Simulation summary

- tetragonal HfZr<sub>2</sub>Ag (space group P4/mmm), (110) slab, film thickness 4.4 Å: DFT-HSE06 (remark: doubtful: it includes the strain energy of another functional's geometry) surface formation energy 1.60 J m-2
- tetragonal MgHfSb (space group P4/nmm), (001) slab, film thickness 22.0 Å: HSE12 (remark: doubtful: it includes the strain energy of another functional's geometry) surface formation energy 0.62 J m-2
- hexagonal Ti<sub>6</sub>ZnAs<sub>2</sub> (space group P-62m), (10-10) slab, film thickness 5.9 Å: MACE-MPA-0 (machine-learned potential) surface formation energy 1.53 J m-2
- Sr3Zn2Sn4 (space group C2/m), (110) surface, 8.7 Å film: BEEF-vdW (remark: doubtful: it includes the strain energy of another functional's geometry) surface formation energy 0.56 J m-2